First-principles data

1. the reaction CH3NC(CH3)NC* + O* → CH2NC(CH3)NC* + OH* on Ru(0001): r²SCAN+rVV10//rev-vdW-DF2 (remark: not checked against measurements) reaction energy (each species adsorbed separately) 0.44 eV
2. an isolated pair of neutral N atoms, lowest electronic state found, classical scattering by the repulsive part of the potential, by centre-of-mass energy: scalar-relativistic PBE0 (remark: not checked against measurements) momentum-transfer cross section (at 100 eV) 1.10 Å², momentum-transfer cross section (at 300 eV) 0.628 Å², momentum-transfer cross section (at 1000 eV) 0.235 Å², momentum-transfer cross section (at 3000 eV) 0.0775 Å²
3. a-Al2O3 with 7.2 F/nm², ligand transfer F* + Hhfac → hfac* + HF, which hands hfac to a top Al atom (originally bonded to 2 O and 2 F), 1.11 nm² slab cell: transition-state theory on RPBE//r²SCAN+rVV10 (remark: r2SCAN+rVV10 missed its lab check on barriers; a lower path may exist; one patch of a glass that a learned potential made; the barrier may be largely the molecule's release from another site; the surface is metastable, as it has a lower form) log10 of the rate of crossing the barrier in s⁻¹ (from the gas at 1 Torr, per free site, 150 °C) -13.7, log10 of the rate of crossing the barrier in s⁻¹ (from the gas at 1 Torr, per free site, 250 °C) -11.3, log10 of the rate of crossing the barrier in s⁻¹ (from the gas at 1 Torr, per free site, 350 °C) -9.6, log10 of the rate constant of crossing the barrier in s⁻¹ (from the adsorbed state, 150 °C) -2.5, log10 of the rate constant of crossing the barrier in s⁻¹ (from the adsorbed state, 250 °C) 0.4, log10 of the rate constant of crossing the barrier in s⁻¹ (from the adsorbed state, 350 °C) 2.4
4. bare monoclinic ZrO2(-111), ordered monolayer of the thiol C12H10S (R-SH → RS* + H*, R = biphenyl-4-yl, H* on a surface anion): r²SCAN+rVV10 on rev-vdW-DF2 geometries (remark: not checked against measurements; a small difference, which magnifies errors; at one density or more, protons moved, so the layer isn't quite the equation's product) reaction energy per added molecule (on going from 2.25 to 4.51 per nm², negative if favourable) -1.0 eV
5. GeSi3 (P-4m2), La on Si's site, an ordered alloy, on the 2g site with 2 Si + 2 Ge neighbours at a mean 2.38 Å: r²SCAN with HSE06 band edges (remark: less sure for a partly filled d or f shell; a charge may not be stable; this method missed its lab check) transition level above valence band (+1/0) 0.38 eV, transition level below conduction band (+1/0) 0.55 eV, transition level above valence band (0/-1) 0.60 eV, transition level below conduction band (0/-1) 0.33 eV
6. near-interface interstitial H atom in the Al2O3-on-GaN(0001) stack, 0.6 Å into amorphous Al2O3 from interface 1, Ga face (0001) of GaN against Al2O3, bonded to 1 O at charge +1 and to 1 Al at charge -1: HSE06 (remark: one site in one model; a metastable level; its depth differs with its charge; this method missed its lab check) transition level above valence band of GaN (0/-1) 1.09 eV, transition level below conduction band of GaN (0/-1) 2.12 eV, transition level above valence band of amorphous Al2O3 (0/-1) 1.59 eV, transition level below conduction band of amorphous Al2O3 (0/-1) 3.85 eV
7. OH-terminated amorphous Ta2O5 (4.7 OH nm⁻²), reaction [C2H5O]* + MoO2Cl2 → Cl* + [C2H5O]MoO2Cl at a full inhibitor layer of ethanol (bound by EtOH + OH* → C2H5O* + H2O; 4.7 per nm²), less one molecule per cell,, in-plane cell area 1.27 nm², pressure of the gas 10 Pa: transition-state theory on ωB97M-V//r²SCAN+rVV10 (remark: not checked against measurements; in the adsorbed product the ligand only bridges to the surface; no saddle was found; one patch of a glass that a learned potential made; the products lie above the transition state; the slab has a lower form; with estimated vibrations) log10 of the net rate per site in s⁻¹, ignoring competing reactions (250 °C) 3.4, log10 of the net rate per site in s⁻¹, ignoring competing reactions (400 °C) 3.6, log10 of the net rate per site in s⁻¹, ignoring competing reactions (550 °C) 3.5
8. the reaction cyclo[CCCH2CH2CCHCH2CH]* + O* → cyclo[CCCH2CH2CCCH2CH]* + OH* on Rh(211): r²SCAN+rVV10//rev-vdW-DF2 (remark: not checked against measurements; the slab's lower magnetic state isn't used) reaction energy (each species adsorbed separately) -0.88 eV
9. one CO2 molecule on free-standing pristine hexagonal bilayer SiO2, in its physisorption well: r²SCAN+rVV10 distance of its centre of mass from the sheet's mid-plane 4.55 Å, acute angle between the molecule's axis and the sheet's normal 65 degrees, Bader charge of the molecule -0.01 e, shortest distance from the molecule's C to the sheet's O 3.02 Å, shortest distance from the molecule's C to the sheet's Si 3.58 Å, shortest distance from the molecule's O to the sheet's Si 3.58 Å
10. clean RuAl(110), Cl atom (in Cl4Mo; bonded to Mo, and to Ru of the surface; one of 2 alike) of reacted MoCl5 (split into Cl4Mo (on Al and Ru) and Cl (on Al and Ru)), adsorbate coverage of 1.00 per nm²: RPBE ΔSCF on r²SCAN+rVV10 geometries (remark: not checked against measurements; other products may be lower) core-level Cl 2p3/2 binding-energy shift (relative to Cl bonded to H in gaseous HCl, after adding the adsorbate-free surface's work function) -4.25 eV
11. model native oxide of Mo: a-MoO3, 4.1 OH nm⁻², tricarbonyl(1,3-cyclohexadiene)ruthenium adsorbed, in-plane cell area 1.46 nm²: transition-state theory on HSE06-D3(BJ)//r²SCAN+rVV10 (remark: not checked against measurements; an electron probably moves on adsorption; one patch of a glass that a learned potential made) Arrhenius activation energy of molecular desorption (250 °C) 0.78 eV, log10 of the rate constant of molecular desorption in s⁻¹ (150 °C) 8.9, log10 of the rate constant of molecular desorption in s⁻¹ (250 °C) 10.7, log10 of the rate constant of molecular desorption in s⁻¹ (350 °C) 11.9, log10 of the rate constant of molecular desorption in s⁻¹ (450 °C) 12.7
12. vitreous Si3N4, one H2 molecule, guest in the most stable position of one cell, its centre 2.46 Å from the nearest atom of the empty glass, nearest guest–host pair H–N at 2.21 Å: PBE0-D3(BJ) on r²SCAN+rVV10 geometries (remark: not checked against measurements; a learned potential made the glass; for the intact gas, which may also react with the glass) solution energy (from the free gas, negative if bound) 0.06 eV
13. InGaZnO4 quenched into the amorphous state at 270 K ps⁻¹, O atom (bonded to 1 Ga and 2 Zn; 2.78 Å from the defect) at interstitial H (charge -1; as H on metal; nearest metals Ga at 1.6 Å, Ga at 2.0 Å, In at 2.6 Å, Zn at 3.5 Å and Zn at 3.5 Å): r²SCAN (remark: such values missed their lab check; a learned potential made the glass; usually not the lowest form at this charge) quadrupole coupling C_Q of ¹⁷O 5.25 MHz, field-gradient asymmetry η 0.73
14. amorphous form of HfF4, reaction HfBr3* + F* + HBr(g) → HfBr4* + HF(g) at a top Hf atom (originally bonded to 6 F), 1.39 nm² slab cell: HSE06-D3(BJ)//r²SCAN+rVV10 (remark: not checked against measurements; a state may be metastable; one site of one small amorphous model) reaction energy of the ligand's uptake 0.72 eV
15. the fifth intermediate in the aqueous cleavage of the Si-N bond of Si(NHSiH3)2F-NHSiH3 (a cluster model of silicon nitride) by water (helped by H3PO4), 3 further explicit waters, etchant at 1 mol/L, associative path; at this point: adduct: ωB97M-V/SMD//B3LYP-D4 Si-N Wiberg bond order (bond to the leaving group) 0.43, intrinsic atomic orbital charge on the central Si 1.77 e, intrinsic atomic orbital charge on the leaving N -0.91 e
16. Si(100)-p(2×2) (bare surface, buckled dimers), reaction SiH4 → SiH3* + H*, in-plane cell area 1.18 nm²: r²SCAN+rVV10 (remark: not checked against measurements) reaction energy (from the separated reactants to the adsorbed products) -2.23 eV
17. 4H-SiC (P63mc), Ag on Si's site, on the hexagonal site of Si, net spin 2 μB at charge -1 and 1 μB at charge -2: r²SCAN (remark: the spin is unsure; such barriers missed their lab check, and real ones can be far lower) Marcus capture barrier (electron capture at charge -1) 0.45 eV, Marcus capture barrier (hole capture at charge -2) 2.22 eV
18. Al single atom on pristine 2D hexagonal bilayer SiO2, free-standing, at the site where it adsorbs: r²SCAN+rVV10 (remark: this method missed its lab check) distance from the sheet's mid-plane 4.76 Å
19. bare TiN(100), reaction [C6H5N]H* + Mo(NMe2)4 → [C6H5N]Mo(NMe2)3* + HNMe2 (Mo(NMe2)4 = tetrakis(dimethylamido)molybdenum) at a full inhibitor layer of aniline (bound by aniline → C6H6N* + ½ H2; 4.5 per nm²), less one molecule per cell,, 1.78 nm² cell, gas at 10 Pa: transition-state theory on r²SCAN+rVV10 (remark: not checked against measurements; with estimated vibrations) log10 of the net rate per site in s⁻¹, ignoring competing reactions (150 °C) -21.0, log10 of the net rate per site in s⁻¹, ignoring competing reactions (250 °C) -18.3, log10 of the net rate per site in s⁻¹, ignoring competing reactions (350 °C) -16.4
20. Al2Fe3Si4 (Cmcm, #63), r²SCAN geometry, a < c < b setting: r²SCAN mean Fermi velocity 5.55 ×10⁵ m/s
21. amorphous Ga2O3, Ga atom (with a share of the trapped electrons; neighbours O at 1.90, 1.90, 1.92 and 2.25 Å; nearest metal Ga at 2.48 Å; 1.78 Å from the defect) at an O vacancy (charge 0; the missing O was bonded to 4 Ga; nearest metals Ga at 1.5 Å, Ga at 1.8 Å, Ga at 2.3 Å, Ga at 2.3 Å and Ga at 3.4 Å): r²SCAN (remark: such values missed their lab check; a learned potential made the glass) quadrupole coupling C_Q of ⁷¹Ga -20.2 MHz, field-gradient asymmetry η 0.26
22. elementary step *SiHI → *SiH + *I on the Si/Ti-terminated (131) facet of TiSi2 (C54 structure, a < b < c): rev-vdW-DF2 (remark: this method missed its lab check) activation barrier from the adsorbed reactant 0.05 eV
23. one Li atom on free-standing monolayer 1T-ZrS2 with two S vacancies, one in each face and as close as they can be: rev-vdW-DF2 on r²SCAN+rVV10 geometries (remark: the same calculation in r2SCAN+rVV10 missed its lab check; the empty opening is metastable; a site away from the opening is lower) binding energy (at its deepest site, against the free atom, positive if bound) 2.84 eV, energy relative to an adatom on the pristine sheet (at its deepest site) 0.18 eV
24. diamond-cubic Ge (Fd-3m), P on Ge's site, charge +1: r²SCAN on-site force constant of P (in any direction) 10.6 eV/Å²